First-principles data

We ran r²SCAN on In3Sc2 (210) (space group P4/m) and found that its surface energy σ is 1.01 J m⁻².
We ran r²SCAN on Nb2N3 (101) (space group Pnma) and found that its surface energy σ is 1.71 J m⁻².